Calculated properties

Crystal & Space group & System & Theory & Work function [eV] \\
\hline
Au6Ag2Zn3 & C2/m & (100) surface, 9.2 Å film & HSE03 & 4.51 \\